Computed values

ordered Mg0.75Zn0.25Te0.25Se0.75 (#74) was studied in r²SCAN (remark: doubtful: the cell and its end members may not have kept one structure), where its Mg3ZnTe4–Mg3ZnSe4 mixing energy (Cmmm endmembers as reference) equals 29.80 meV/atom.